Calculated properties

Task: estimate the r2SCAN+rVV10 result for Mg grown pseudomorphically on monolayer WSe₂ (film thickness of 2 monolayers).
Answer: work function Φ 3.37 eV, minimum first-layer–substrate Se distance 2.80 angstrom and absolute Hirshfeld spin moment per atom of the top layer 0.00 μB

Task: estimate the rev-vdW-DF2 result for an adsorbate layer of NH₃ on Mo₅Si₃(110) with Si termination (lateral cell area: 1.01 nm²) (remark: a forced packing, past saturation).
Answer: work function for an areal density of 6.0 adsorbates per nm² 2.17 eV and average Bader charge per adsorbate at a coverage of 6.0 nm⁻² -0.10 e

Q: What does r2SCAN+rVV10 give for pseudomorphic Ta/Au(110) (film thickness of 2 monolayers)?
A: The work function Φ is 3.96 eV, the minimum first-layer–substrate Au distance is 2.90 angstrom, the q_Bader per atom (first layer) is 0.67 e, the absolute Hirshfeld spin moment per atom of the top layer is 0.36 μB and the first moment of the top layer's d-projected DOS relative to EF is 0.89 eV.

Q: What does rev-vdW-DF2 give for CHC adlayer on the Al-terminated θ-CuAl₂(001) surface (lateral cell area: 1.46 nm²) (remark: the surface itself rearranges; may be far too high, as forms that rebuild the surface were set aside)?
A: The work function for an areal density of 8.2 adsorbates per nm² is 3.55 eV and the work function for an areal density of 9.6 adsorbates per nm² is 3.69 eV.

Task: estimate the r2SCAN+rVV10 result for pseudomorphic Zn/Hf(0001) (1 ML) (remark: the slab's magnetism may be an artefact).
Answer: work function Φ 3.95 eV, minimum first-layer–substrate Hf distance 2.85 angstrom and absolute Hirshfeld spin moment per atom of the top layer 0.19 μB

Task: estimate the rev-vdW-DF2 result for an adlayer of dmap on Cu(111) (0.9 nm² cell, dmap: 1-dimethylamino-2-propoxide).
Answer: work function for an areal density of 1.1 adsorbates per nm² 3.65 eV, average Bader charge per adsorbate at a coverage of 1.1 nm⁻² -0.53 e, work function for an areal density of 2.2 adsorbates per nm² 3.39 eV, average Bader charge per adsorbate at a coverage of 2.2 nm⁻² -0.57 e, work function for an areal density of 3.3 adsorbates per nm² 3.19 eV and average Bader charge per adsorbate at a coverage of 3.3 nm⁻² -0.58 e

Q: What does r2SCAN+rVV10 give for pseudomorphic Nb on Re(0001) (1 monolayer)?
A: The work function Φ is 5.04 eV, the minimum first-layer–substrate Re distance is 2.93 angstrom, the q_Bader per atom (first layer) is 0.23 e, the absolute Hirshfeld spin moment per atom of the top layer is 0.00 μB and the first moment of the top layer's d-projected DOS relative to EF is 0.89 eV.

Task: estimate the rev-vdW-DF2//r2SCAN+rVV10 result for F/Al(111) with 21.8 F atoms nm⁻² adsorbed on the originally clean surface (A = 0.83 nm² per surface cell) (remark: a rebuilt layer, which a real surface needn't reach; r2SCAN+rVV10 missed its lab check on level shifts).
Answer: work function Φ 4.50 eV and shift in work function (ΔΦ) caused by the surface modification 0.25 eV

Task: estimate the RPBE on rescaled r2SCAN geometries result for a free-standing (111) slab, 1.23 nm thick, of cobalt disilicide (space group No. 225) (12 atomic layers, Si termination top and bottom, bulk-truncated d12(Si–Co) = 0.77 Å, ordered Cl adatoms (8.2 nm⁻²) on the top face only) (remark: this method missed its lab check on elements' work functions).
Answer: average work function of the top and bottom surfaces 5.31 eV

Task: estimate the r2SCAN meta-GGA result for a free-standing (100) slab, 2.99 nm thick, of niobium (space group No. 229) (number of atomic layers N = 18) (remark: this method missed its lab check on elements' work functions).
Answer: work function 3.49 eV

Q: What does PBEsol on rescaled r2SCAN geometries give for a freestanding nanowire (growth direction [110], diameter 0.43 nm) of niobium arsenide (space group No. 109) (4-atom Nb₂As₂ repeat unit) (remark: this method missed its lab check on elements' work functions)?
A: The work function is 4.51 eV.

Q: What does PBEsol on rescaled r2SCAN geometries give for a freestanding nanowire (growth direction [110], diameter 1.33 nm) of tantalum (space group No. 229) (periodic cell containing 36 atoms) (remark: this method missed its lab check on elements' work functions)?
A: The work function is 3.88 eV.